We ran r2SCAN on O diffusion along the (11-23)[1-100] symmetric tilt grain boundary in hcp Ru (remark: this method missed its lab check) and found that its Ea along [1-100], with any defect formation energy included is 0.68 eV, its Ea along [11-2-2], with any defect formation energy included is 0.93 eV, its activation energy difference relative to bulk diffusion, along the easiest direction is -0.45 eV and its Ea,gb(min) − Ea,bulk + ΔE_seg is -2.17 eV.

When Cl diffusion along the Σ11 (332)[1-10] symmetric tilt grain boundary in fcc Cu is calculated with r2SCAN (remark: this method missed its lab check), the Ea along [1-10], with any defect formation energy included is 0.87 eV, the Ea along [11-3], with any defect formation energy included is 1.50 eV, the activation energy difference relative to bulk diffusion, along the easiest direction is -0.57 eV and the Ea,gb(min) − Ea,bulk + ΔE_seg is -1.53 eV.